DFT results

compound, space group, case, functional, remark, defect formation enthalpy ΔHf [eV]
MgInAlO4, #8, "neutral point defect Vac(O) (next to 1 Al, 1 In and 2 Mg), 28-atom supercell, referenced to the pure elements", rev-vdW-DF2, doubtful: it includes the strain energy of another functional's geometry, 4.8
TaW2N3, #156, "neutral point defect Vac(W) (site 3 of 4), 48-atom supercell, referenced to the pure elements", PET-OMat-S (machine-learned potential), -, 1.2
TlO3Cl, #160, "neutral point defect Vac(Tl), 35-atom supercell, referenced to the pure elements", LDA, doubtful: it includes the strain energy of another functional's geometry, 3.1
In12SnBi3, #123, "neutral point defect In(Bi) (site 2 of 2), 32-atom supercell, referenced to the pure elements", mBEEF, doubtful: it includes the strain energy of another functional's geometry, -0.2
Na2AgPbCl6, #146, "neutral point defect Vac(Cl) (site 1 of 2), 30-atom supercell, referenced to the pure elements", HSE06, doubtful: it includes the strain energy of another functional's geometry, 0.3
YSc2InN4, #65, "neutral point defect O(i), 32-atom supercell, referenced to the pure elements", SevenNet-0+D3(BJ) (machine-learned potential), -, 0.4
Hf2TiGeO8, #3, "neutral point defect Ge(Hf) (site 2 of 2), 36-atom supercell, referenced to the pure elements", PBEsol, doubtful: two programs disagree under PBEsol, 5.8
TiNbMo6, P4/mmm, "neutral Ti-on-Nb antisite, 32-atom cell, from the pure elements", PBEsol, -, -0.2
Mo15Co, #221, "neutral point defect Vac(Mo) (site 4 of 4), Mo-rich limit, 32-atom supercell", MACE-MPA-0 (machine-learned potential), -, 2.7
FeRhNi6, P-6m2, "neutral Fe-on-Ni antisite (site 2 of 2), 24-atom cell, from the pure elements", HSE06, doubtful: it includes the strain energy of another functional's geometry, -0.5
Na3POS3, Cmc21, "neutral H interstitial, 32-atom cell, from the pure elements", HSE06, -, 1.9
MoIr6Rh, #187, "neutral point defect Vac(Ir) (site 2 of 2), 24-atom supercell, referenced to the pure elements", HSE06, doubtful: it includes the strain energy of another functional's geometry, 2.1